Calculated properties

Task: estimate the HSE06 result for Sr3PbI8 (P-1).
Answer: calculated smallest valence-to-conduction band separation at the same k-point 3.81 eV and calculated energy gap including spin-orbit interaction 2.89 eV

Q: What does HSE06 give for chalcopyrite CuBSe2 (I-42d)?
A: The calculated smallest valence-to-conduction band separation at the same k-point is 2.39 eV.

Task: estimate the HSE06 result for monoclinic Li2O3Ti.
Answer: calculated smallest valence-to-conduction band separation at the same k-point 4.96 eV

Q: What does HSE06 give for AsO24P5Ti4Tl2 (C2)?
A: The calculated smallest valence-to-conduction band separation at the same k-point is 4.11 eV, the calculated energy gap including spin-orbit interaction is 4.10 eV, the density is 4.19 g cm⁻³ and the energy above the convex hull of competing phases is 0 meV atom⁻¹.

Task: estimate the HSE06 result for ordered Hg0.5Zn0.5Se (R3m).
Answer: calculated smallest valence-to-conduction band separation at the same k-point 0.76 eV

Q: What does HSE06+D3 give for GaS2 (P-1)?
A: The calculated smallest valence-to-conduction band separation at the same k-point is 2.24 eV, the calculated energy gap including spin-orbit interaction is 2.16 eV, the density is 3.49 g cm⁻³ and the energy above the convex hull of competing phases is 116 meV atom⁻¹.

Task: estimate the HSE06 result for P2S3 (P2_1/c).
Answer: calculated smallest valence-to-conduction band separation at the same k-point 3.20 eV

Task: estimate the HSE06 result for AlCuHg2S4 (I-4).
Answer: calculated smallest valence-to-conduction band separation at the same k-point 1.38 eV and calculated energy gap including spin-orbit interaction 1.37 eV

Task: estimate the HSE06+D3 result for CdHg2S2Se (Cmc2_1).
Answer: calculated smallest valence-to-conduction band separation at the same k-point 0.88 eV, calculated energy gap including spin-orbit interaction 0.84 eV, density 7.04 g cm⁻³ and energy above the convex hull of competing phases 23 meV atom⁻¹

Task: estimate the HSE06 result for O19Rb8Ta6 (I4/m).
Answer: calculated smallest valence-to-conduction band separation at the same k-point 5.04 eV

Task: estimate the HSE06 result for Al2O5Sn (C2/c).
Answer: calculated smallest valence-to-conduction band separation at the same k-point 4.12 eV and calculated energy gap including spin-orbit interaction 4.01 eV

Task: estimate the HSE06 result for Mn2O5Y (Pbam).
Answer: calculated smallest valence-to-conduction band separation at the same k-point 3.07 eV
In the lab, it shows an optical gap of 1.21 eV.

Q: What does HSE06 give for AsSe2 (C2)?
A: The calculated smallest valence-to-conduction band separation at the same k-point is 1.07 eV and the calculated energy gap including spin-orbit interaction is 1.01 eV.

Task: estimate the HSE06 result for α-O3SiSr.
Answer: calculated smallest valence-to-conduction band separation at the same k-point 6.53 eV and calculated energy gap including spin-orbit interaction 6.47 eV

Task: estimate the HSE06 result for K2Cr2O7 (C2/c).
Answer: calculated smallest valence-to-conduction band separation at the same k-point 4.23 eV

Task: estimate the HSE06 result for CuK5O2S (P4/mmm).
Answer: calculated smallest valence-to-conduction band separation at the same k-point 2.79 eV

Q: What does HSE06 give for CdPSbSn (Cc)?
A: The calculated smallest valence-to-conduction band separation at the same k-point is 0.59 eV.

Q: What does HSE06 give for MnS4Zn3 (P3m1)?
A: The calculated smallest valence-to-conduction band separation at the same k-point is 3.44 eV.

Q: What does HSE06 give for FePS (P2_1/c)?
A: The calculated smallest valence-to-conduction band separation at the same k-point is 1.58 eV.

Task: estimate the HSE06 result for AsSb3Te6 (Cm).
Answer: calculated smallest valence-to-conduction band separation at the same k-point 0.58 eV

Task: estimate the HSE06 result for Dy2O2(CN2) (P-3m1) (remark: 4f levels left out).
Answer: calculated smallest valence-to-conduction band separation at the same k-point 5.21 eV and calculated energy gap including spin-orbit interaction 5.18 eV

Q: What does HSE06 give for AlO4Ta (Cmmm)?
A: The calculated smallest valence-to-conduction band separation at the same k-point is 3.55 eV, the calculated energy gap including spin-orbit interaction is 3.56 eV, the density is 7.31 g cm⁻³ and the energy above the convex hull of competing phases is 67 meV atom⁻¹.
Measurements on AlO4Ta (alumotantite, Pbcn) find a density of 7.47 g/cm³.

Q: What does HSEsol give for zinc-blende PbTe (no spin)?
A: The calculated smallest valence-to-conduction band separation at the same k-point is 1.54 eV and the density is 5.95 g cm⁻³.
Experiment gives PbTe (Fm-3m) a density of 8.16 g/cm³ (given as specific gravity). Experiment gives PbTe (rocksalt, Fm-3m) a smallest direct gap of 0.32 eV (300 K, direct).

Task: estimate the HSE06 result for Ba2AgInO4 (P4/mmm).
Answer: calculated smallest valence-to-conduction band separation at the same k-point 3.20 eV and calculated energy gap including spin-orbit interaction 2.48 eV